Task: estimate the r2SCANh result for Y₇BiV₈O₃₂ in I4̄.
Answer: net magnetic moment 0.00 μB/atom

Q: What does HSEsol give for BaBi2O4 in C2/m?
A: The net magnetic moment is 0.00 μB/atom.

Q: What does r2SCAN+rVV10 give for Mg4Hg11CoS16 in I-42m?
A: The net magnetic moment is 0.00 μB/atom.

Task: estimate the r²SCAN result for La2MgNi2 in P4/mbm.
Answer: net magnetic moment 0.00 μB/atom

Q: What does r²SCAN give for strontium gallium tantalate in I4/m?
A: The net magnetic moment is 0.00 μB/atom.

Q: What does r2SCAN+rVV10 give for LaHg2 in P6/mmm?
A: The net magnetic moment is 0.09 μB/atom.

Q: What does r²SCAN give for HfSi₂₉N₄₀ in Pm?
A: The net magnetic moment is 0.00 μB/atom.

Task: estimate the r²SCAN result for Sc₂Ni₃Ge₅ in Cmc2₁.
Answer: net magnetic moment 0.00 μB/atom

Q: What does r2SCAN+rVV10 give for Ag18Bi5RhSe18 in P1?
A: The net magnetic moment is 0.00 μB/atom.

Task: estimate the r2SCANh result for Ba₃NiO₄ in R3̄ (remark: the magnetic order is undecided).
Answer: net magnetic moment 0.00 μB/atom

Task: estimate the r²SCAN result for titanium monosulfide in P4/nmm (remark: the magnetic order is undecided).
Answer: net magnetic moment 0.14 μB/atom

Q: What does r2SCAN+rVV10 give for Cd₃In₂S₆ in P3m1?
A: The net magnetic moment is 0.00 μB/atom.

Q: What does r²SCAN give for Gd₃Fe₂Ni₇ in R3̄m?
A: The net magnetic moment is 1.24 μB/atom.

Q: What does r²SCAN give for A15 Mo3Sn in Pm-3n?
A: The net magnetic moment is 0.00 μB/atom.

Task: estimate the r²SCAN result for NaCaAsO₄ in Pnma.
Answer: net magnetic moment 0.00 μB/atom

Q: What does r²SCAN give for Hg₃Cd₁₁ in Immm?
A: The net magnetic moment is 0.00 μB/atom.